First-principles data

HISS gives the Sc3Ni2Ga(1 0 1) surface in No. 123 (12.0 Å slab) a work function Φ of 3.6 eV.
HSE06 gives the Sr2RhZn(11-20) surface in No. 160 (4.3 Å slab) (remark: doubtful) a work function Φ of 2.7 eV.
r2SCAN+SOC gives the ordered SnAs0.8P0.2(1 0 0) surface in No. 139 (8.0 Å slab) a work function Φ of 4.9 eV.
PBEsol gives the Ni4CuAl5(1 1 0) surface in No. 123 (8.2 Å slab) a work function Φ of 4.8 eV.